First-principles data

Q: What does HSE give for the I(S) defect (site 4 of 6) in a sheet of Sb₃AsS₆ (1 in every 18 substituted) (remark: doubtful: it relaxed to a cell whose proportions differ from the given one's by over 8%)?
A: The energy of substitution is 0.65 eV.

Task: estimate the TASK result for a two-dimensional (2D) nanosheet of ZrSe₂ (P6₃mc, No. 186) (1L).
Answer: effective mass of electrons 0.43 m_0

Task: estimate the r²SCAN result for ZnRh₂Y₃Mg₃ (P6̄2m, No. 189).
Answer: E_f -0.53 eV/atom

Q: What does DFT-LDA give for Pt2Cu3Al2 (R3m)?
A: The density of electronic states g(E) within roughly 0.2 eV on either side of the Fermi level is 0.429 states/eV per atom.